[DFT (r2SCAN)] antiperovskite Mn3GaC (space group Pm-3m), spins ferromagnetic: net magnetization = 1.59 μB/atom [experiment: Mn3GaC (cubic perovskite, Pm-3m): saturation moment per atom 0.852 μB (ferromagnetic cubic phase)]
[revPBE+U] Sr2RuFeO6 (space group P4/mmm): net magnetization = 0.78 μB/atom
[DFT-PBEsol] MnFePdNi5 (space group P4/mmm), -2.25% biaxial strain in the (001) plane, other dimensions held: net magnetization = 1.16 μB/atom
[PBE+D3(BJ)] Zr3VS2Se6 (space group Pm, No. 6): net magnetization = 0.09 μB/atom
[DFT (r2SCAN)] MnTe (space group P63/mmc, No. 194), under 3 GPa pressure: net magnetization = 0.00 μB/atom
[PBE+U] VCuLi6F12 (space group R-3, No. 148): net magnetization = 0.00 μB/atom
[DFT-PBEsol] Ni3SeO6 (space group R3, No. 146), +1% equibiaxial strain in (10-10) (remark: not the ground state): net magnetization = 0.59 μB/atom
[PBE+U] LiScV2O7 (space group C2): net magnetization = 0.00 μB/atom
[PBE+U] FeI3O9 (space group P63): net magnetization = 0.00 μB/atom
[PBE+U] h-MnInO3 (space group P63cm, No. 185): net magnetization = 0.00 μB/atom
[DFT-PBEsol] Co6RuW (space group P-6m2, No. 187): net magnetization = 0.41 μB/atom
[DFT-PBE] Ni2CoMn (space group Pmmm, No. 47), -2.4% equibiaxial strain in (001) (remark: not the ground state): net magnetization = 1.47 μB/atom
[DFT-PBEsol] NiPt2 (space group Fm-3m): net magnetization = 0.54 μB/atom
[DFT-PBEsol] TlNaNiF4 (space group I4mm): net magnetization = 0.29 μB/atom
[DFT-PBEsol] Ni2FeMn (space group P4/mmm, No. 123): net magnetization = 0.00 μB/atom
[DFT-PBEsol] SnZnCu2O4 (space group P-3m1, No. 164), +2.25% (0001) biaxial strain, out-of-plane dimension fixed (remark: doubtful): net magnetization = 0.07 μB/atom
[DFT-PBEsol] MoVSeTe3, atomically thin sheet, in-plane ε_xx = ε_yy = +2.4%: net magnetization = 0.11 μB/atom
[PBE+U] Pb2V6ZrO18 (space group P1, No. 1): net magnetization = 0.00 μB/atom
[DFT (LDA)] Co2Ir (space group I4/mmm), on the lattice of Co2Cu: net magnetization = 0.89 μB/atom
[LAK] LiMnPO4 (space group I-4): net magnetization = 0.71 μB/atom
[PBE+U] FeRuBi2O6 (space group R3, No. 146), +1% equibiaxial strain in (0001): net magnetization = 0.60 μB/atom
[LDA (VWN)] Co6MoNb (space group P-6m2, No. 187): net magnetization = 0.00 μB/atom
[DFT (r2SCAN)] CoFeP2O8 (space group P21/m, No. 11): net magnetization = 0.08 μB/atom
[PBE+U] CoLiCsF4 (space group P21/c, No. 14): net magnetization = 0.43 μB/atom